Calculated properties

formula; symmetry; theory; result
Gd4GaSbS9; Aea2; DFT (r2SCAN); "mean Bader atomic volume of gadolinium 16.6 Å^3; mean Bader atomic volume of gallium 12.1 Å^3; mean Bader atomic volume of antimony 22.0 Å^3; mean Bader atomic volume of sulfur 26.4 Å^3"
Ir2VGa; I4/mmm; DFT (r2SCAN); "mean Bader atomic volume of iridium 18.0 Å^3; mean Bader atomic volume of vanadium 8.8 Å^3; mean Bader atomic volume of gallium 10.5 Å^3"
Sn4SbP2; R-3m; r²SCAN+rVV10; "mean Bader atomic volume of tin 23.7 Å^3; mean Bader atomic volume of antimony 30.4 Å^3; mean Bader atomic volume of phosphorus 24.6 Å^3"
PdTe; R-3m; r²SCAN+rVV10; "mean Bader atomic volume of palladium 17.7 Å^3; mean Bader atomic volume of tellurium 27.6 Å^3"